Calculations on CdI2-type platinum(IV) selenide with DFT (LDA) (remark: doubtful) yield a mean Fermi velocity of 4.786 10⁵ m/s.